First-principles data

compound & space group & case & method & result & expt. \\
\hline
orthorhombic Al4 As1 P1 Sb2 & No. 38 & - & r²SCAN & lattice parameter along the a axis 4.150 Å; lattice parameter b 8.300 Å; unit-cell parameter c 11.77 Å & - \\
Ir1 Nb1 Ti1 V1 & - & film, in (110) orientation,, ≈13-Å-thick layer & GGA-PBEsol & lattice parameter along the a axis 4.357 Å; lattice parameter b 6.161 Å; average nearest-neighbor distance ⟨d$_{NN}$⟩ 2.590 Å; z$_{max}$ − z$_{min}$ of the atomic positions 11.12 Å & - \\
tetragonal Ir1 V7 & No. 139 & - & r²SCAN & lattice parameter along the a axis 4.209 Å; unit-cell parameter c 11.93 Å & - \\
hexagonal Cu1 La3 Se7 Si1 & No. 173 & - & r²SCAN & lattice parameter along the a axis 10.77 Å; unit-cell parameter c 6.130 Å & a = 10.61 Å (hexagonal) \\
Sc4N2Se3 & C2/m & - & r²SCAN & lattice parameter along the a axis 12.53 Å; lattice parameter b 3.686 Å; unit-cell parameter c 9.540 Å & - \\
trigonal Co1 Ni1 & No. 164 & - & r²SCAN & lattice parameter along the a axis 2.464 Å; unit-cell parameter c 8.052 Å & - \\
D022 NbAl$_3$ & - & - & GGA-PBEsol & lattice parameter along the a axis 3.824 Å; unit-cell parameter c 8.567 Å & a = 3.848, c = 8.615 Å (tetragonal) \\
orthorhombic Hg1 K2 Te2 & No. 72 & Bi substituting for Te (Bi$_{\mathrm{Te}}$), 1 out of 12 & HSE & lattice parameter along the a axis 7.397 Å; lattice parameter b 14.36 Å; unit-cell parameter c 7.457 Å; doped-site bond distance d$_{avg}$, averaged over the 2 nearest neighbours 2.861 Å; atomic volume change ΔΩ/Ω$_0$ 0.626 % & - \\